Calculated properties

At the r²SCAN+rVV10 level, H2 adsorbed on Si(100)-(2×1), with one H on each dimer atom, carrying the product of Ru(chd)(CO)3 → Ru(chd)(CO)2* + CO (cell footprint 1.18 nm²) shows a minimum distance between hydrogen atoms of the molecule and surface hydrogen atoms of 2.59 angstrom.

According to r²SCAN+rVV10, H2 adsorbed on a-TiO2/O-Mo(PhEt)(PhEt·H)* with 4.1 OH nm⁻², formed via O-H* + Mo(PhEt)2 → O-Mo(PhEt)(PhEt·H)* (cell footprint 1.46 nm²) (remark: one patch of a glass that a learned potential made; the precursor's own reaction is doubtful) has a minimum distance between hydrogen atoms of the molecule and surface hydrogen atoms of 2.49 angstrom and a net Bader charge of the adsorbed molecule of 0.00 e.

According to r²SCAN+rVV10, H2 adsorbed on TiN(111), with a full layer of O in the places of the next N, and H on one O in three, carrying the product of O-H* + Mo(MeCp)(CO)2(NO) → O-Mo(CO)2(NO)* + MeCpH (cell footprint 0.93 nm²) has a minimum distance between hydrogen atoms of the molecule and surface hydrogen atoms of 2.13 angstrom and a net Bader charge of the adsorbed molecule of 0.01 e.

At the r²SCAN+rVV10 level, H2 adsorbed on amorphous Si3N4 with 4.3 NH2 and 4.3 NH per nm², carrying the product of RuCpEt(CO)2 → RuC9H10O2* (with new covalent bonds) (1.16 nm² cell) (remark: one patch of a glass that a learned potential made; the reference surface relaxed to a lower form; the slab has a lower form) shows a minimum distance between hydrogen atoms of the molecule and surface hydrogen atoms of 2.50 angstrom and a net Bader charge of the adsorbed molecule of -0.01 e.

At the r²SCAN+rVV10 level, H2 adsorbed on amorphous MoO3 with 4.1 OH per nm² (a model of molybdenum's native oxide), carrying the product of Ru(chd)(CO)3 → Ru(chd)(CO)2* + CO (1.46 nm² cell) (remark: one patch of a glass that a learned potential made; the precursor's own reaction is doubtful) shows a minimum distance between hydrogen atoms of the molecule and surface hydrogen atoms of 1.89 angstrom and a net Bader charge of the adsorbed molecule of 0.02 e.

At the r²SCAN+rVV10 level, H2 adsorbed on a full inhibitor layer of thiophene (bound by thiophene → C4H3S* + ½ H2; 4.7 per nm²) on bare Cu(111) (1.48 nm² cell) shows a minimum distance between hydrogen atoms of the molecule and surface hydrogen atoms of 2.58 angstrom and a net Bader charge of the adsorbed molecule of 0.00 e.

At the r²SCAN+rVV10 level, tricarbonyl(2,3-dimethylbutadiene)ruthenium adsorbed on (0001)-oriented 4H-SiC whose topmost Si atoms each carry one chemisorbed H (cell footprint 0.98 nm²) (remark: on the hexagonally stacked one of this polytype's two terraces) shows a minimum distance between hydrogen atoms of the molecule and surface hydrogen atoms of 2.26 angstrom and a net Bader charge of the adsorbed molecule of -0.03 e.

At the r²SCAN+rVV10 level, H2 adsorbed on amorphous HfO2 surface of 6.7 OH/nm² carrying the O-MoOF3* product of the MoOF4 step O-H* + MoOF4 → O-MoOF3* + HF (cell footprint 1.19 nm²) (remark: one patch of a glass that a learned potential made; the precursor's own reaction is doubtful) shows a minimum distance between hydrogen atoms of the molecule and surface hydrogen atoms of 2.26 angstrom and a net Bader charge of the adsorbed molecule of 0.00 e.

At the r²SCAN+rVV10 level, H2 adsorbed on AlN(0001), with NH2 on three in four of the top Al atoms and NH3 on the rest, carrying the product of N-H* + Ru(EtCp)(dmpd) → N-Ru(EtCp)* + Hdmpd (cell footprint 1.00 nm²) (remark: the polar slab has an unscreened field; the precursor's own reaction is doubtful) shows a minimum distance between hydrogen atoms of the molecule and surface hydrogen atoms of 2.58 angstrom and a net Bader charge of the adsorbed molecule of 0.00 e.

According to r²SCAN+rVV10, H2 adsorbed on a full inhibitor layer of C6H6 (bound by C6H6 → C6H5* + ½ H2; 2.7 per nm²) on bare W(110) (1.48 nm² cell) has a minimum distance between hydrogen atoms of the molecule and surface hydrogen atoms of 2.37 angstrom and a net Bader charge of the adsorbed molecule of 0.00 e.

At the r²SCAN+rVV10 level, H2O adsorbed on a full inhibitor layer of 3-hexyne (bound by hexyne → C6H9* + ½ H2; 3.0 per nm²) on Pt(111) (clean surface) (cell footprint 1.67 nm²) shows a minimum distance between hydrogen atoms of the molecule and surface hydrogen atoms of 1.94 angstrom and a net Bader charge of the adsorbed molecule of -0.01 e.